First-principles data

At the r2SCAN+rVV10 level, InNb3O6 (space group P-62m) shows a volume of 15.4 Å³/atom.
At the HSE06 level, Ca9La2O12 (space group P-3m1, #164) shows a volume of 15.3 Å³/atom.
At the r²SCAN level, Ru3Si (space group Pnma, #62) shows a volume of 13.4 Å³/atom.
According to r2SCAN+rVV10, Bi2B3Br3 (space group P1, #1) has a volume of 27.5 Å³/atom.